Relaxed structures from a DFT study of these cases:
- interstitial S in Ti2N (P42/mnm); S takes a site of N and pushes that atom out
- a neutral N vacancy in Ti2N (P42/mnm)
- S trapped at a vacancy of N in Ti2N (P42/mnm)
- a neutral Ti vacancy in Ti2N (P42/mnm)
- S trapped at a vacancy of Ti in Ti2N (P42/mnm)
- S migration by the interstitial mechanism in Ti2N (P42/mnm); at rest S takes a site of N and pushes that atom out

They can include metastable forms, forms that only their symmetry keeps from distorting, and reference structures, such as a clean host or a free molecule. Many lattices were held, and may come from another functional. Learned potentials proposed many of the starting structures, and made any amorphous part.

A supercell (32 N, 1 S and 64 Ti atoms), relaxed in r2SCAN:
97
Lattice="0 9.8862 6.0565 9.8862 0 -6.0565 0 9.8862 -6.0565" pbc="T T T"
Ti 8.865 11.008 -10.783
Ti 8.26 8.334 -9.085
N 4.943 9.886 -9.084
S 9.844 9.901 -9.108
Ti 6.442 11.315 -9.082
N 9.885 14.823 -9.083
Ti 8.895 5.953 -7.574
Ti 5.9 8.843 -7.574
Ti 3.964 10.92 -7.574
N 7.386 12.388 -7.577
Ti 8.916 15.863 -7.576
N 7.383 7.382 -7.535
Ti 8.861 10.993 -7.399
Ti 8.381 3.524 -6.068
N 9.885 4.929 -6.054
N 4.944 4.958 -6.056
Ti 3.447 8.45 -6.069
N 4.948 9.882 -6.055
Ti 1.526 11.314 -6.072
Ti 6.443 16.251 -6.07
Ti 6.431 6.375 -6.037
Ti 8.348 8.445 -6.033
N 9.883 9.87 -6.007
Ti 6.435 11.328 -6.045
Ti 8.368 13.417 -6.045
Ti 0.998 8.761 -4.71
Ti 4.016 10.962 -4.561
N 2.485 12.365 -4.554
Ti 3.979 15.886 -4.551
N 7.387 17.275 -4.582
N 7.387 2.507 -4.531
Ti 5.91 3.921 -4.541
Ti 3.981 6 -4.535
Ti 8.916 5.976 -4.536
N 2.505 7.407 -4.526
N 7.41 7.412 -4.532
Ti 5.905 8.845 -4.528
Ti 8.916 10.936 -4.53
N 7.412 12.369 -4.542
Ti 5.917 13.801 -4.547
Ti 8.904 15.846 -4.542
Ti 3.444 3.518 -3.024
Ti 8.375 3.527 -3.029
N 4.942 4.953 -3.025
Ti 1.495 6.348 -3.048
Ti 6.452 6.369 -3.026
Ti 8.385 8.449 -3.027
Ti 3.361 8.564 -2.962
N 4.96 9.9 -3.029
Ti 1.702 11.312 -2.954
Ti 6.469 11.328 -3.036
Ti 3.463 13.434 -3.047
Ti 8.392 13.393 -3.035
N 4.945 14.842 -3.03
Ti 6.421 16.249 -3.033
Ti 1.503 16.252 -3.027
N 2.473 2.474 -1.518
Ti 0.973 3.898 -1.518
Ti 5.909 3.916 -1.512
Ti 3.979 5.984 -1.513
N 2.458 7.304 -1.515
N 7.416 7.41 -1.518
Ti 5.933 8.859 -1.52
N 2.497 9.885 -1.485
Ti 8.905 10.931 -1.537
Ti 4.097 11.024 -1.507
N 7.414 12.378 -1.525
N 2.534 12.475 -1.484
Ti 0.973 13.794 -1.517
Ti 5.926 13.811 -1.513
Ti 3.97 15.874 -1.512
N 2.481 17.292 -1.522
Ti 0.921 8.705 -1.38
Ti 3.446 3.521 -0.01
N 4.941 4.95 0
Ti 1.505 6.34 0.032
Ti 8.376 8.444 -0.019
Ti 3.391 8.536 -0.038
N 4.968 9.901 0.006
Ti 1.604 11.221 -0.041
Ti 6.461 11.34 -0.01
Ti 3.453 13.428 0.032
N 0 14.82 -0.002
Ti 1.507 16.244 -0.014
Ti 0.971 3.892 1.524
N 2.485 7.416 1.511
Ti 5.895 8.838 1.514
Ti 4.003 10.954 1.541
N 2.47 12.348 1.508
Ti 0.965 13.77 1.513
Ti 0.954 8.808 1.553
Ti 3.438 8.455 3.026
N 0.001 9.888 3.026
Ti 1.512 11.318 3.028
N 0.001 14.813 3.026
Ti 0.992 8.841 4.519
N 0.003 9.886 6

A supercell (32 N, 1 S and 64 Ti atoms), relaxed in r2SCAN:
97
Lattice="0 9.8862 6.0565 9.8862 0 -6.0565 0 9.8862 -6.0565" pbc="T T T"
Ti 8.744 10.903 -10.743
Ti 8.356 8.265 -9.087
Ti 8.457 13.333 -9.084
Ti 8.845 5.903 -7.578
Ti 6 8.907 -7.594
N 7.387 12.385 -7.576
Ti 8.845 15.793 -7.575
N 7.402 7.383 -7.538
Ti 3.81 10.777 -7.517
Ti 8.778 10.905 -7.419
Ti 8.432 3.463 -6.07
N 9.88 4.947 -6.058
Ti 3.629 8.274 -6.072
N 2.498 9.895 -6.094
N 5.052 9.851 -6.057
Ti 3.511 13.345 -6.069
N 4.946 14.829 -6.057
N 9.885 14.828 -6.058
Ti 8.459 18.246 -6.072
Ti 6.384 6.425 -6.044
Ti 8.461 8.369 -6.039
Ti 6.36 11.401 -6.045
Ti 8.444 13.339 -6.046
Ti 1.219 8.957 -4.749
Ti 3.831 10.784 -4.601
N 2.482 12.389 -4.574
N 7.394 17.273 -4.576
N 7.377 2.504 -4.536
Ti 5.972 3.972 -4.54
Ti 3.909 5.882 -4.537
Ti 8.856 5.918 -4.535
N 2.512 7.388 -4.544
N 7.428 7.407 -4.537
Ti 6.014 8.914 -4.518
Ti 8.831 10.864 -4.53
N 7.402 12.367 -4.537
Ti 5.987 13.866 -4.547
Ti 3.906 15.794 -4.547
Ti 8.83 15.774 -4.541
N 4.931 0.005 -3.018
Ti 6.35 1.504 -3.023
Ti 3.517 3.431 -3.022
N 4.946 4.936 -3.024
Ti 6.383 6.438 -3.027
Ti 1.42 6.461 -3.04
Ti 3.554 8.356 -3.008
Ti 8.471 8.38 -3.024
S 0.018 9.864 -3.043
N 4.938 9.886 -3.039
Ti 6.353 11.393 -3.035
Ti 1.504 11.527 -3.013
Ti 3.536 13.331 -3.036
Ti 8.445 13.333 -3.031
N 4.945 14.82 -3.035
Ti 6.362 16.306 -3.031
Ti 3.546 18.239 -3.049
N 2.457 2.485 -1.522
Ti 1.036 4.003 -1.529
Ti 5.985 3.985 -1.514
Ti 3.909 5.904 -1.514
N 2.497 7.383 -1.52
N 7.422 7.412 -1.518
Ti 5.994 8.919 -1.515
Ti 3.911 10.852 -1.519
Ti 8.814 10.87 -1.549
N 2.499 12.38 -1.483
N 7.395 12.37 -1.526
Ti 1.05 13.875 -1.517
Ti 5.976 13.854 -1.516
Ti 3.908 15.768 -1.519
N 2.498 17.282 -1.522
Ti 1.116 8.868 -1.343
N 9.801 9.907 -0.052
Ti 1.349 1.613 -0.022
Ti 1.447 6.432 0.015
Ti 6.372 6.436 -0.014
Ti 3.526 8.382 0.013
N 0.001 9.886 0.049
N 4.944 9.889 0
Ti 1.439 11.395 0.017
Ti 6.354 11.396 -0.015
Ti 3.513 13.334 0.011
N 4.949 14.823 -0.001
Ti 1.448 16.311 -0.014
Ti 1.048 4.014 1.524
N 2.481 7.404 1.522
Ti 1.058 8.915 1.536
Ti 5.979 8.91 1.512
Ti 3.898 10.846 1.52
N 2.476 12.363 1.518
Ti 1.04 13.865 1.515
N 0 4.953 3.033
Ti 1.433 6.455 3.034
N 0.008 9.886 3.036
Ti 1.401 11.423 3.005
N 0.001 14.834 3.02
Ti 1.135 8.981 4.56

A supercell (31 N, 1 S and 64 Ti atoms), relaxed in r2SCAN:
96
Lattice="0 9.8862 6.0565 9.8862 0 -6.0565 0 9.8862 -6.0565" pbc="T T T"
Ti 8.822 10.952 -10.433
Ti 8.411 8.41 -9.066
Ti 6.397 11.36 -9.071
Ti 8.413 13.376 -9.071
Ti 8.883 5.949 -7.564
N 7.414 7.413 -7.566
Ti 5.949 8.882 -7.564
Ti 3.952 10.9 -7.567
Ti 8.871 10.902 -7.552
N 7.406 12.367 -7.562
Ti 8.872 15.82 -7.567
Ti 8.427 3.48 -6.056
N 4.944 4.943 -6.056
Ti 6.408 6.408 -6.056
Ti 3.481 8.426 -6.056
Ti 8.419 8.418 -6.056
N 4.947 9.885 -6.056
Ti 6.408 11.355 -6.056
Ti 8.418 13.365 -6.056
Ti 8.312 18.197 -6.056
Ti 8.871 10.902 -4.56
N 7.406 12.367 -4.55
N 7.389 2.498 -4.548
Ti 5.944 3.943 -4.541
Ti 3.943 5.944 -4.541
Ti 8.883 5.949 -4.548
N 2.498 7.388 -4.548
N 7.414 7.413 -4.546
Ti 5.95 8.883 -4.548
Ti 3.953 10.901 -4.546
N 2.497 12.382 -4.509
Ti 5.948 13.825 -4.539
Ti 3.939 15.834 -4.539
Ti 8.872 15.82 -4.546
N 7.391 17.276 -4.509
Ti 1.066 8.821 -4.377
N 4.944 0 -3.028
Ti 3.485 3.484 -3.041
N 0.001 4.943 -3.028
N 4.944 4.943 -3.026
Ti 1.474 6.396 -3.014
Ti 6.402 6.402 -3.041
Ti 3.491 8.412 -3.014
Ti 8.411 8.41 -3.046
N 0.001 9.886 -2.976
N 4.944 9.886 -3.028
Ti 1.477 11.362 -3.01
Ti 6.396 11.361 -3.042
Ti 3.485 13.37 -3.015
Ti 8.413 13.376 -3.042
N 4.944 14.829 -3.029
Ti 6.403 16.288 -3.015
Ti 8.821 10.951 -1.679
N 2.497 2.496 -1.547
Ti 5.948 3.939 -1.517
Ti 1.015 3.952 -1.51
Ti 3.939 5.948 -1.517
N 2.481 7.406 -1.506
N 7.391 7.39 -1.547
Ti 1.016 8.871 -1.495
Ti 5.935 8.872 -1.51
Ti 3.938 10.89 -1.508
N 2.474 12.359 -1.509
N 7.389 12.384 -1.508
Ti 1.004 13.824 -1.508
Ti 5.944 13.829 -1.515
Ti 3.943 15.83 -1.515
N 2.498 17.275 -1.508
S 0.001 0 0
Ti 1.575 1.575 0
Ti 3.496 3.495 0
N -0.001 4.946 0.001
N 4.944 4.943 0
Ti 1.469 6.407 0
Ti 6.391 6.391 0
Ti 3.48 8.418 0
N 0.001 9.886 0
N 4.941 9.887 0
Ti 6.406 11.347 0
Ti 1.469 11.354 0
Ti 3.479 13.364 0
N 0.002 14.826 0.001
Ti 1.461 16.292 0
Ti 1.015 3.952 1.511
N 2.481 7.406 1.507
Ti 1.016 8.871 1.496
Ti 5.935 8.872 1.511
Ti 3.938 10.89 1.508
N 2.474 12.359 1.51
Ti 1.005 13.824 1.508
N 0.001 4.943 3.029
Ti 1.474 6.396 3.015
Ti 3.491 8.412 3.015
N 0 9.886 2.977
Ti 1.476 11.363 3.011
Ti 1.067 8.822 4.377

A supercell (32 N, 1 S and 63 Ti atoms), relaxed in r2SCAN:
96
Lattice="0 9.8862 6.0565 9.8862 0 -6.0565 0 9.8862 -6.0565" pbc="T T T"
Ti 8.858 10.845 -10.633
Ti 8.421 8.424 -9.08
Ti 6.411 11.35 -9.086
Ti 8.886 5.968 -7.585
N 7.413 7.428 -7.568
Ti 5.944 8.887 -7.573
Ti 3.936 10.902 -7.582
Ti 8.893 10.894 -7.587
N 7.415 12.348 -7.571
Ti 8.874 15.823 -7.569
Ti 8.316 3.569 -6.057
N 4.947 4.947 -6.056
N 9.87 5.028 -6.056
Ti 6.41 6.42 -6.056
Ti 3.513 8.353 -6.056
Ti 8.422 8.441 -6.056
N 4.903 9.882 -6.056
Ti 6.4 11.347 -6.056
Ti 3.458 13.331 -6.056
Ti 8.43 13.35 -6.056
N 9.884 14.818 -6.056
Ti 8.348 18.225 -6.057
N 9.816 19.509 -6.056
Ti 0.996 8.84 -4.571
N 7.411 2.471 -4.543
Ti 5.941 3.941 -4.545
Ti 3.95 5.948 -4.546
Ti 8.886 5.968 -4.528
N 2.479 7.39 -4.542
N 7.413 7.428 -4.545
Ti 5.944 8.887 -4.54
Ti 3.936 10.902 -4.531
Ti 8.893 10.894 -4.525
N 7.415 12.348 -4.542
N 2.6 12.406 -4.455
Ti 5.96 13.823 -4.543
Ti 3.935 15.839 -4.545
Ti 8.874 15.823 -4.544
N 7.39 17.275 -4.524
Ti 3.501 3.508 -3.095
N 0.035 9.906 -3.071
N 4.934 0.008 -3.026
Ti 8.407 3.486 -3.024
N 0.003 4.936 -3.022
N 4.954 4.955 -3.02
Ti 1.473 6.397 -3.03
Ti 6.405 6.412 -3.036
Ti 3.47 8.419 -3.042
Ti 8.421 8.424 -3.033
N 4.934 9.895 -3.03
Ti 6.41 11.35 -3.027
Ti 1.508 11.37 -3.026
Ti 3.501 13.394 -2.961
Ti 8.407 13.373 -3.033
N 4.954 14.842 -3.037
Ti 1.473 16.283 -3.026
Ti 6.405 16.298 -3.02
Ti 3.47 18.306 -3.015
N 2.601 2.521 -1.601
Ti 1.05 3.946 -1.502
Ti 5.961 3.937 -1.514
Ti 3.936 5.953 -1.512
N 2.471 7.423 -1.52
N 7.39 7.389 -1.532
Ti 1.002 8.885 -1.521
Ti 5.936 8.874 -1.522
Ti 8.858 10.844 -1.481
Ti 3.941 10.889 -1.507
N 2.472 12.357 -1.503
N 7.411 12.357 -1.514
Ti 0.996 13.813 -1.52
Ti 5.941 13.827 -1.512
Ti 3.949 15.834 -1.51
N 2.479 17.276 -1.514
S 0.348 2.224 -0.001
N 4.923 4.922 0
Ti 1.473 6.421 0
Ti 6.381 6.39 0
Ti 3.477 8.42 0
N 0.002 9.891 0
N 4.941 9.878 0
Ti 1.464 11.347 0
Ti 6.384 11.36 0
Ti 3.48 13.365 0
Ti 1.48 16.26 0
Ti 1.049 3.945 1.502
N 2.471 7.423 1.521
Ti 1.002 8.885 1.521
Ti 5.936 8.873 1.522
Ti 3.94 10.889 1.507
N 2.472 12.357 1.503
Ti 0.996 13.813 1.521
N 0.004 4.936 3.023
Ti 1.508 11.37 3.027
N 0.035 9.906 3.071
Ti 0.996 8.84 4.571

A supercell (32 N, 1 S and 63 Ti atoms), relaxed in r2SCAN:
96
Lattice="0 9.8862 6.0565 9.8862 0 -6.0565 0 9.8862 -6.0565" pbc="T T T"
Ti 8.936 10.928 -10.657
Ti 8.382 8.457 -9.09
Ti 6.468 11.311 -9.097
Ti 8.887 5.996 -7.573
N 7.409 7.424 -7.567
Ti 5.929 8.845 -7.561
Ti 4.081 10.888 -7.624
Ti 8.931 10.916 -7.607
N 7.431 12.351 -7.585
Ti 8.904 15.85 -7.581
Ti 8.318 3.557 -6.058
Ti 8.392 8.447 -6.056
N 9.88 9.89 -6.084
Ti 6.474 11.324 -6.072
Ti 8.4 13.376 -6.071
N 9.88 14.815 -6.066
Ti 6.425 16.274 -6.065
N 4.94 4.947 -6.05
N 9.862 4.941 -6.038
Ti 6.436 6.378 -6.046
Ti 3.413 8.491 -5.978
N 4.944 9.9 -6.04
N 4.958 14.853 -6.05
Ti 3.488 13.441 -5.943
Ti 0.902 8.784 -4.575
Ti 8.898 10.898 -4.564
Ti 8.882 15.853 -4.558
N 7.412 2.471 -4.546
Ti 5.898 3.896 -4.534
Ti 3.955 5.949 -4.532
Ti 8.902 5.978 -4.532
N 2.439 7.291 -4.536
N 7.413 7.408 -4.539
Ti 5.95 8.861 -4.533
N 2.523 9.827 -4.477
Ti 4.045 10.997 -4.543
N 7.425 12.362 -4.545
Ti 5.946 13.822 -4.53
Ti 3.965 15.884 -4.527
N 7.41 17.3 -4.549
N 2.542 12.507 -4.442
Ti 1.627 11.22 -3.152
Ti 3.404 8.504 -3.071
N 0.017 9.891 -3.068
N 9.852 14.844 -3.062
Ti 3.439 3.493 -3.043
Ti 8.38 3.512 -3.042
N 4.927 4.926 -3.012
Ti 1.469 6.378 -3.01
Ti 6.428 6.367 -3.025
Ti 8.396 8.448 -3.029
N 4.963 9.906 -3.033
N 9.879 9.881 -3.009
Ti 6.464 11.339 -3.016
Ti 3.486 13.436 -2.959
Ti 8.374 13.404 -3.022
N 0.012 14.809 -3.036
N 4.965 14.867 -3.015
Ti 1.491 16.269 -3.023
Ti 6.433 16.288 -3.025
Ti 5.907 3.891 -1.505
Ti 0.882 3.996 -1.532
Ti 3.946 5.971 -1.505
N 2.469 7.417 -1.522
N 7.405 7.406 -1.527
Ti 0.945 8.822 -1.51
Ti 5.914 8.85 -1.524
Ti 3.994 10.941 -1.499
Ti 8.967 10.959 -1.472
N 2.47 12.343 -1.537
N 7.415 12.362 -1.513
Ti 0.975 13.776 -1.518
Ti 5.924 13.817 -1.506
Ti 3.968 15.885 -1.498
N 2.47 17.305 -1.496
S 2.155 2.158 -1.222
Ti 1.479 6.39 0.005
Ti 8.348 8.431 -0.021
Ti 3.437 8.452 -0.014
N 4.947 9.878 -0.004
N 9.864 9.866 -0.017
Ti 1.496 11.318 -0.026
Ti 6.448 11.324 -0.006
Ti 3.454 13.395 0.009
Ti 1.482 16.25 -0.023
Ti 0.98 3.903 1.51
N 2.468 7.424 1.52
Ti 0.972 8.845 1.492
Ti 5.924 8.849 1.503
Ti 3.984 10.919 1.505
N 2.48 12.362 1.476
Ti 0.976 13.798 1.504
Ti 1.468 11.254 2.823
N 4.968 9.865 2.999
Ti 3.449 8.442 3.053
Ti 0.945 8.841 4.561
